Formula & Symmetry & Case & Theory & Result \\
\hline
hexagonal delafossite YCuO2 & - & +1% biaxial strain in the (0001) plane, other dimensions held & DFT (r2SCAN) & avg. NN distance r_NN 1.935 Å; shortest center-to-vertex distance in the O coordination polyhedron 1.814 Å; maximum first-shell bond length around oxygen 1.814 Å \\
Al3InSi2O10 & #34 & on the lattice of Al3GaSi2O10 & DFT (r2SCAN) & avg. NN distance r_NN 1.700 Å; mean In-site bond distance (CN = 6) 2.082 Å \\